compound & symmetry & case & functional & remark & result \\
\hline
AgCu2Se2 & P-421m & (101) surface & DFT (r2SCAN) & - & surface energy σ 0.37 J/m^2 \\
monoclinic lanthanum aluminum ruthenium oxide La2AlRuO6 & P21/c & - & DFT (r2SCAN) & - & calculated density 7.11 g/cm3; energy above the lowest-energy combination of other phases 44 meV atom⁻¹; atomisation energy per atom 6.46 eV atom⁻¹; total density of states (TDOS) at EF 0.04 per eV per atom \\
orthorhombic barium cadmium zinc arsenide BaCdZnAs2 & Cmme & - & r2SCAN+rVV10 & - & calculated density 6.33 g/cm3; energy above the lowest-energy combination of other phases 55 meV atom⁻¹; atomisation energy per atom 3.04 eV atom⁻¹ \\
ε-Ag3Sn (010) & - & - & RPBE & - & electron work function 4.07 eV \\
tetragonal manganese rhodium antimonide Mn2Rh2Sb & P4/nmm & - & DFT (PBEsol) & - & volume 15.2 Å³ per atom \\
monoclinic La-Rh-Sn compound La4RhSn4 & C2/m & - & DFT (r2SCAN) & - & shear modulus 27 GPa; modulus of elasticity 72 GPa \\
In15CmTe8Se16 & Cm & - & r2SCAN+rVV10 & - & volume 34.2 Å³ per atom \\
monoclinic barium aluminum hafnium oxide BaAl2HfO6 & C2/c & - & DFT (r2SCAN) & - & volume 13.4 Å³ per atom \\
monoclinic gallium aluminum arsenide GaAl2As3 & Cc & - & DFT (r2SCAN) & - & bulk modulus K 75 GPa \\
NaTi2O3 & P-3m1 & - & DFT (r2SCAN) & - & magnetization M 0.00 μ_B/atom \\
tetragonal copper aluminum vanadium nitride CuAl2VN4 & I-42m & - & DFT (r2SCAN) & - & r2SCAN high-frequency relative permittivity 8.98 \\
rhombohedral lithium bismuth niobium oxide Li12BiNb3O16 & R3m & - & hybrid DFT (HSE06) & - & calculated bandgap 4.23 eV \\
tetragonal Mn-Co compound Mn20Co59 & I-4 & - & DFT (r2SCAN) & - & bulk modulus K 181 GPa \\
trigonal As2Ge5Te8 & P-3m1 & - & r2SCAN+rVV10 & - & magnetization M 0.00 μ_B/atom \\
rhombohedral Na-Cu-Sn compound NaCu2Sn & R-3m & - & r2SCAN+rVV10 & - & calculated density 5.10 g/cm3; energy above the lowest-energy combination of other phases 121 meV atom⁻¹; atomisation energy per atom 3.23 eV atom⁻¹; total density of states (TDOS) at EF 0.29 per eV per atom \\
monoclinic lanthanum iridium oxide La3Ir2O & C2/c & - & DFT (r2SCAN) & - & volume 23.8 Å³ per atom \\
triclinic Re2SSe3 & P-1 & - & hybrid DFT (HSE06) & - & ΔEf -0.53 eV atom⁻¹ \\
trigonal O12Te2Ti3 & P-3 & - & DFT (r2SCAN) & - & ΔEf -2.11 eV atom⁻¹ \\
Cd2TaNbO7 & Imma & - & hybrid DFT (HSE06) & - & calculated minimum direct band gap 4.04 eV \\
TbCrSi & P4/nmm & (001) surface & DFT (PBEsol) & - & electron work function 2.83 eV \\
HfOSe & P213 & - & DFT (r2SCAN) & - & magnetization M 0.00 μ_B/atom \\
orthorhombic titanium cadmium gallium boride Ti7Cd2Ga2B8 (010) & Pmn21 & - & DFT (r2SCAN) & - & electron work function 4.54 eV \\
cubic magnesium titanium selenide Mg6TiSe8 & Fm-3m & - & r2SCAN+rVV10 & - & bulk modulus K 60 GPa \\
rhombohedral B2Ca3O6 & R-3c & gap: HSE06, wavelength: 589, thickness: 500 & r2SCAN with independent particles and HSE06's gap, where absorption reaches 1 per μm & 0.77 eV above the gap & photon energy at α = 1 × 10⁴ cm⁻¹ 7.52 eV \\